Computed values

According to hybrid DFT (HSE06), Sr₃CaO₄ in No. 65 has a lattice constant a of 7.174 Å, a lattice constant b of 10.14 Å and a lattice constant c of 3.585 Å.
At the DFT (r2SCAN) level, a neutral Te antisite on the Ga site (Te_Ga) in AgGaTe₂ in No. 160 (28-site supercell) (remark: doubtful: the average over energy may be far from the value at the Fermi level itself, and can even change the other way) shows a density of states within about 0.4 eV of the Fermi level of 0.216 states/eV per atom.